[HSE06 on r2SCAN geometries] a-InGaZnO4 at a low density of 4.75 g/cm³, H atom (of a hydroxyl; nearest O at 0.969 and 2.69 Å; its O has Ga at 1.96 Å (which has 4 O), In at 2.23 Å (5 O), Zn at 2.25 Å (4 O)) at interstitial H (charge -1; as a hydroxyl; nearest metals Ga at 2.4 Å, Zn at 2.6 Å, In at 2.6 Å, Ga at 3.0 Å and Ga at 3.1 Å) (remark: such values missed their lab check, which had only other elements; a learned potential made the glass; metals trap two of the electrons, and in HSE06 such forms are almost never as stable as charge +1; includes a lasting rearrangement of the glass): quadrupole coupling C_Q of ²H = 0.294 MHz, field-gradient asymmetry η = 0.07